According to r2SCAN, the tetragonal CoB(110) surface [I41/amd, No. 141] (slab thickness = 4.1 Å) has an average nearest-neighbor distance of 1.876 Å, a film thickness measured between the outermost atomic centers of 2.866 Å and a minimum interatomic distance of 1.763 Å.
At the r2SCAN level, the tetragonal CaIn2Ga2(100) surface [I4/mmm, No. 139] (slab thickness = 4.6 Å) shows an average nearest-neighbor distance of 2.803 Å, a film thickness measured between the outermost atomic centers of 2.670 Å and a minimum interatomic distance of 2.591 Å.
At the r2SCAN level, the orthorhombic In5PAs3Sb(100) surface [Imm2, No. 44] (slab thickness = 8.7 Å) shows an average nearest-neighbor distance of 2.624 Å, a film thickness measured between the outermost atomic centers of 7.313 Å and a minimum interatomic distance of 2.528 Å.
According to r2SCAN, the hexagonal Zr3Ti3GeSi2(10-10) surface [P-62m, No. 189] (slab thickness = 12.2 Å) has an average nearest-neighbor distance of 2.657 Å, a film thickness measured between the outermost atomic centers of 10.79 Å and a minimum interatomic distance of 2.581 Å.
At the r2SCAN level, the rhombohedral Rh2NiAl4(11-20) surface [R-3m, No. 166] (slab thickness = 10.3 Å) shows an average nearest-neighbor distance of 2.481 Å, a film thickness measured between the outermost atomic centers of 8.331 Å and a minimum interatomic distance of 2.418 Å.
At the PBEsol level, the trigonal In3PSb2(11-20) surface [P-3m1, No. 164] (slab thickness = 8.0 Å) shows an average nearest-neighbor distance of 2.782 Å, a film thickness measured between the outermost atomic centers of 6.296 Å and a minimum interatomic distance of 2.612 Å.
At the PBEsol level, the tetragonal Fe2Ir3Zn(101) surface [P4/mmm, No. 123] (slab thickness = 10.4 Å) shows an average nearest-neighbor distance of 2.512 Å, a film thickness measured between the outermost atomic centers of 9.167 Å and a minimum interatomic distance of 2.384 Å.
According to r2SCAN+D3(BJ), an ultrathin sheet of rhombohedral NbV3Te8 [R-3m, No. 166] (1-layer-thick film) has an average nearest-neighbor distance of 2.729 Å, a thickness between the outermost atoms of 3.503 Å and a cell parameter a of 7.334 Å.
According to r2SCAN, the rhombohedral Y4Ir2Pd(10-11) surface [R-3m, No. 166] (slab thickness = 12.3 Å) has an average nearest-neighbor distance of 2.816 Å, a film thickness measured between the outermost atomic centers of 11.24 Å and a minimum interatomic distance of 2.717 Å.
At the PBEsol level, a (001)-cut slab of ScNiAl2 (approximately 13 Å thick, with Sn on the outermost Al sites) shows an average nearest-neighbor distance of 2.500 Å, a thickness between the outermost atoms of 12.89 Å and a substituent–host nearest-neighbor distance in the film of 2.596 Å.
At the r2SCAN level, the tetragonal Sc4AsTe3(100) surface [I4/mmm, No. 139] (slab thickness = 8.5 Å) shows an average nearest-neighbor distance of 2.745 Å, a film thickness measured between the outermost atomic centers of 6.245 Å and a minimum interatomic distance of 2.554 Å.
According to r2SCAN, the (11-20) surface of δ-Pd2Al3 [P-3m1] (4.2 Å film) has an average nearest-neighbor distance of 2.542 Å, a film thickness measured between the outermost atomic centers of 2.120 Å and a minimum interatomic distance of 2.540 Å.
According to PBEsol, the (100) surface of CeTiGe [P4/nmm] (4.0 Å film) has an average nearest-neighbor distance of 2.722 Å, a film thickness measured between the outermost atomic centers of 2.276 Å and a minimum interatomic distance of 2.638 Å.
At the PBEsol level, the monoclinic CrRh2Te4(110) surface [C2/m, No. 12] (slab thickness = 7.5 Å) shows an average nearest-neighbor distance of 2.585 Å, a film thickness measured between the outermost atomic centers of 6.348 Å and a minimum interatomic distance of 2.534 Å.
At the PBEsol level, a (100)-cut slab of MgRuGa (thickness: approx. 10 Å, indexing: ordered cell, substitution: In for outermost Ga) shows an average nearest-neighbor distance of 2.596 Å, a thickness between the outermost atoms of 9.465 Å and a substituent–host nearest-neighbor distance in the film of 2.664 Å.
At the r2SCAN level, the tetragonal V2In(100) surface [I4/mmm, No. 139] (slab thickness = 4.7 Å) shows an average nearest-neighbor distance of 2.476 Å, a film thickness measured between the outermost atomic centers of 3.811 Å and a minimum interatomic distance of 2.268 Å.
According to HSE06, the rhombohedral KIrF6(11-20) surface [R-3m, No. 166] (slab thickness = 7.6 Å) has an average nearest-neighbor distance of 1.997 Å, a film thickness measured between the outermost atomic centers of 6.719 Å and a minimum interatomic distance of 1.854 Å.
According to PBEsol, a (0001) film of TaRu3 (about 9 Å thick, with Co for the outermost Ru) has an average nearest-neighbor distance of 2.511 Å, a thickness between the outermost atoms of 6.244 Å and a substituent–host nearest-neighbor distance in the film of 2.507 Å.
At the PBEsol level, a (001)-cut slab of Hf4VC5 (parent-cubic {100} orientation, thickness of about 11 Å, with replacement of the outermost carbon by boron) shows an average nearest-neighbor distance of 2.188 Å, a thickness between the outermost atoms of 9.156 Å and a substituent–host nearest-neighbor distance in the film of 2.276 Å.
At the r2SCAN level, the monoclinic Y3Co2Sn3(010) surface [C2/m, No. 12] (slab thickness = 10.8 Å) shows an average nearest-neighbor distance of 2.696 Å, a film thickness measured between the outermost atomic centers of 9.101 Å and a minimum interatomic distance of 2.416 Å.
According to PBEsol, a (110)-cut slab of MnFe2PdNi2 (thickness: approx. 7 Å, indexing: ordered cell, substitution: Co for outermost Mn) has an average nearest-neighbor distance of 2.410 Å, a thickness between the outermost atoms of 5.782 Å and a substituent–host nearest-neighbor distance in the film of 2.411 Å.
At the r2SCAN level, the orthorhombic Ra2AuO3(001) surface [Immm, No. 71] (slab thickness = 6.7 Å) shows an average nearest-neighbor distance of 2.336 Å, a film thickness measured between the outermost atomic centers of 4.136 Å and a minimum interatomic distance of 2.068 Å.
At the PBEsol level, the (010) surface of ScNbP [Pnma] (10.6 Å film) shows an average nearest-neighbor distance of 2.568 Å, a film thickness measured between the outermost atomic centers of 8.767 Å and a minimum interatomic distance of 2.501 Å.
According to PBEsol, a (001)-cut slab of ZrTiSi (thickness: approx. 7 Å, indexing: ordered cell, substitution: Nb for outermost Zr) has an average nearest-neighbor distance of 2.649 Å, a thickness between the outermost atoms of 4.413 Å and a substituent–host nearest-neighbor distance in the film of 2.654 Å.